gallium orthotantalate (GaTaO4) (Cmmm, orthorhombic) was studied in DFT (LDA), where its bulk elastic modulus equals 223 GPa.

Within Stillinger-Weber (force field), CdSeTe3Zn3 (R3m, rhombohedral) is found to have a bulk elastic modulus of 53 GPa.

Within DFT-PBEsol, ScCu2Ga4 (R-3m) is found to have a bulk elastic modulus of 100 GPa.

the magnesium osmium phosphide Mg2Os2P (P4/mbm, tetragonal) was studied in DFT-PBEsol, where its bulk elastic modulus equals 157 GPa.

Within DFT-PBEsol, the strontium platinum selenide Sr2PtSe (P4/mmm, tetragonal) is found to have a bulk elastic modulus of 47 GPa.

Within PET-OMat-S (machine-learned potential), Mg5SSe4 (Immm, orthorhombic) is found to have a bulk elastic modulus of 63 GPa.

the yttrium cobalt platinum boride Y2CoPtB (P4/mmm, tetragonal) was studied in DFT-HSE06, where its bulk elastic modulus equals 111 GPa.

BaLu2As2 (I4/mmm) was studied in DFT-PBEsol, where its bulk elastic modulus equals 39 GPa.